DFT results

- RbK2PtO2 in Pnnm, No. 58: r²SCAN field gradient Vzz (Rb) 11.1 ×10²¹ V/m², field gradient's asymmetry (Rb) 0.37, quadrupole coupling size (Rb) 35.9 MHz, highest NQR line (Rb) 18.4 MHz, field gradient Vzz (K) 3.49 ×10²¹ V/m², field gradient's asymmetry (K) 0.07
- TiNbSb in I4/mmm, No. 139: r²SCAN field gradient Vzz (Ti) -3.09 ×10²¹ V/m², field gradient's asymmetry (Ti) 0.18, quadrupole coupling size (Ti) 18.4 MHz, highest NQR line (Ti) 3.94 MHz, field gradient Vzz (Nb) -10.0 ×10²¹ V/m², field gradient's asymmetry (Nb) 0.06
- HfTiPd6 in P4/mmm, No. 123: r²SCAN field gradient Vzz (Hf) -0.39 ×10²¹ V/m², field gradient's asymmetry (Hf) 0.00, quadrupole coupling size (Hf) 31.9 MHz, highest NQR line (Hf) 6.84 MHz, field gradient Vzz (Ti) 1.30 ×10²¹ V/m², field gradient's asymmetry (Ti) 0.00
- Ta2Al4C5 in R-3m, No. 166: r²SCAN field gradient Vzz (Ta) -2.10 ×10²¹ V/m², field gradient's asymmetry (Ta) 0.00, quadrupole coupling size (Ta) 161 MHz, highest NQR line (Ta) 34.5 MHz
- Ti3TaN4 in Pm-3m, No. 221: r²SCAN field gradient Vzz (Ti) -0.34 ×10²¹ V/m², field gradient's asymmetry (Ti) 0.00, quadrupole coupling size (Ti) 2.05 MHz, highest NQR line (Ti) 0.440 MHz, field gradient Vzz (Ta) 0.00 ×10²¹ V/m²
- MgZr3N in Pm-3m, No. 221: r²SCAN field gradient Vzz (Mg) 0.00 ×10²¹ V/m², field gradient Vzz (Zr) -14.4 ×10²¹ V/m², field gradient's asymmetry (Zr) 0.00, quadrupole coupling size (Zr) 61.3 MHz, highest NQR line (Zr) 18.4 MHz, field gradient Vzz (N) 0.00 ×10²¹ V/m²
- Ce3B2N4 in Immm: r²SCAN field gradient Vzz (B) 1.76 ×10²¹ V/m², field gradient's asymmetry (B) 0.24, quadrupole coupling size (B) 1.73 MHz, highest NQR line (B) 0.874 MHz, field gradient Vzz (N) 1.76 ×10²¹ V/m², field gradient's asymmetry (N) 0.58
- MgMnFeO4 in P4122, No. 91: r2SCAN+U field gradient Vzz (Mg) 1.33 ×10²¹ V/m², field gradient's asymmetry (Mg) 0.42, quadrupole coupling size (Mg) 6.40 MHz, highest NQR line (Mg) 1.86 MHz, field gradient Vzz (Mn) -3.82 ×10²¹ V/m², field gradient's asymmetry (Mn) 0.12